We ran DFT (PBEsol) on CsTl₄I₅ (Immm) and found that its Debye temperature Θ_D from the average sound velocity is 93.85 K. When NbMoWPt₂Si₆ (Cm) is calculated with PET-OMAD-S (machine-learned potential), the polycrystalline transverse sound velocity is 2.742 km s⁻¹ and the Debye temperature Θ_D from the average sound velocity is 377.3 K. We ran DFT-LDA on an I-for-Te substitution (I(Te)) (site 1 of 2) in Y₈GeP₃Te₄ (R-3m) (1/8 substitution) (remark: doubtful: it includes the strain energy of another functional's geometry) and found that its ΔE_sub is 0.5 eV. We ran r2SCAN+D3(BJ) on an atomically thin sheet of Sn₃S₅Se (P31m) (2-layer-thick film) and found that its calculated band gap is 1.7 eV. When a (110) slab of MgZrPtAg (F-43m) (9.3 Å thick film) is calculated with DFT (PBEsol), the DOS within ~0.2 eV of E_F is 0.658 states/eV per atom. We ran r2SCAN+SOC on a (101) slab of Mg₂Au₃Bi (P4/mmm) (15.8 Å thick film) and found that its E_vac − E_F is 3.9 eV. When a slab cut parallel to the (101) plane of Nb₄CrSi₃ (≈9 Å thick, Nb → Ta substitution at the outermost Nb sites) is calculated with HISS, the E_vac − E_F is 4.2 eV. When ScSiTe₃ (P-31m) is calculated with DFT-LDA, the calculated smallest direct gap is 0.829 eV.